At the rev-vdW-DF2 level, CH2C(O)CC(C)O(a) → CHC(O)CC(C)O(a) + H(a) on the Mo(321) facet (remark: not checked against measurements) shows an energy change of the surface reaction, each species adsorbed on its own of -0.58 eV.

At the HSE06 (partly with r2SCAN force constants) + T-matrix and Boltzmann transport level, an oxygen atom occupying a phosphorus lattice site (O_P) in cubic InP (F-43m) (charge state -1, free-carrier scattering neglected) (remark: the same calculation in r2SCAN missed its lab check on dopants that give free carriers; the defect's scattering is probably a little low; from a small supercell, whose images affect the defect strongly) shows a defect density required to reduce the lattice thermal conductivity by 10% at 300 K of 3e+18 cm^-3 and a defect density required to reduce the lattice thermal conductivity by 50% at 300 K of 5.8e+19 cm^-3.

According to optB88-vdW//rev-vdW-DF2, scission of surface-bound CCN into surface-bound CN and a carbon adatom on Ru(10-15) (remark: not checked against measurements) has an energy change of the surface reaction, each species adsorbed on its own of -0.67 eV.

According to B3LYP-D4/C-PCM, transition state 2 of the Si(NH2)3-NHSi(NH2)3 + HF2⁻ reaction in water (Si-N cleavage, silicon nitride cluster model) (3 further explicit waters, etchant at 1 mol/L, associative path; at this point: H transfer) has a Si–N_LG distance (LG: leaving group) of 1.829 Å and an absolute value of the imaginary frequency of 548 cm⁻¹.

At the DFT-HSE06 level, fcc Li (remark: not checked against measurements) shows a product of bulk resistivity and electron mean free path, ρ₀λ, for constant mean free path of 9.63 ×10⁻¹⁶ Ω m².

At the r2SCAN+rVV10 level, a shorted capacitor of polar (Pca21) Hf0.5Zr0.5O2 (111) between Ru(0001) electrodes (6 cation planes thick, ordered alloy, hcp Ru strained to fit the film, abrupt single-domain model, polarization counted from cubic fluorite, with 1/2 N added for each outermost cation at its top interface, polarized toward the top interface, at the interface that the polarization points toward) (remark: not checked against measurements) shows an interlayer spacing between the last cation layer of the film and the first electrode layer of 2.90 Å, a Δz_buckling (first electrode layer) of 0.16 Å, a Bader charge per unit area of the electrode half nearer the interface of 3.47 e/nm², an average Bader charge per N atom in the film's outermost N layer of -1.14 e, an average Bader charge per O atom in the film's outermost O layer of -1.27 e and a maximum N–cation rumpling at the film's termination (positive for N outward) of 1.78 Å.

At the LAK on r2SCAN geometries level, an O atom (bonded to 2 Ga and 1 Zn; 3.74 Å from the defect) at an O vacancy holding two H (charge 0; as two H on metals; the missing O was bonded to 1 In, 1 Ga and 1 Zn; nearest metals Zn at 2.1 Å, In at 2.1 Å, Zn at 2.7 Å, Ga at 3.0 Å and Ga at 3.1 Å) in amorphous InGaZnO4 (cooled at 3 K/ps) (remark: such values missed their lab check; a learned potential made the glass) shows a ¹⁷O quadrupole coupling constant (C_Q) of 4.11 MHz.

According to r2SCAN-D4/SMD//B3LYP-D4, the aqueous cleavage of the B-O bond of B(OH)2-OSi(OH)3 (a cluster model of borosilicate glass) by water (helped by H2PO4⁻) (3 extra explicit H2O, [etchant] = 1 M, associative alternative to the lowest pathway found) (remark: this method missed its lab check) has a Gibbs free energy barrier at 25 °C (largest rise from the reactants or any preceding minimum) of 23.6 kJ mol⁻¹.

According to PBEsol (partly with r2SCAN force constants) + T-matrix and Boltzmann transport, interstitial iron (Fe_i) in β-Ga2O3 (C2/m) (1 × 10^20 defects per cm^3, each with charge +1 and 3 unpaired electrons, no scattering by free carriers, mean over crystal directions) (remark: the same calculation in r2SCAN missed its lab check on dopants that give free carriers; the defect's scattering is probably a little low; leaves out scattering by the defect's spin or reorientation; probably a little high, from the phonon mesh; rough, as an atom is too loosely held to be harmonic) has a reduction in lattice thermal conductivity at 300 K of 25 % and an increase in thermal resistivity at 300 K of 19 m K/kW.

According to RPBE//r2SCAN+rVV10, the reaction 1/2 Br2(g) → Br(surface) on clean p(2×2)-reconstructed Ge(100) surface with asymmetric (buckled) dimers after uptake of 1.6 Br atoms/nm² (1.28 nm² supercell) (remark: r2SCAN+rVV10 missed its lab check on metals) has an integral reaction energy at this coverage, averaged from zero coverage of -1.55 eV.

According to HSE06 + one-dimensional multiphonon theory, P on Si's site in β-Si3N4 (P63/m) (net spin 0 μB at charge +1 and 1 μB at charge 0) (remark: one charge is never the lowest (negative U); such values missed their lab check badly, and real capture can be far faster) has a σ_p (direct multiphonon, 300 K, q = 0) of 3.3e-24 cm², a σ_p (direct multiphonon, 450 K, q = 0) of 2.5e-23 cm², a hole capture coefficient C_p at 300 K by direct multiphonon capture, initial charge state 0 of 3.8e-17 cm³/s and an activation energy of the hole capture cross section near 300 K for charge state 0 of 0.10 eV.

According to DFT-r2SCAN, a free-standing wire, 0.92 nm across and running along [100], of Cu (Fm-3m) (21-atom repeat unit, axial transport at 300 K, atomic-sphere projection) has a ballistic conductance projected onto the under-coordinated atoms, normalised to the total of 76.0 %.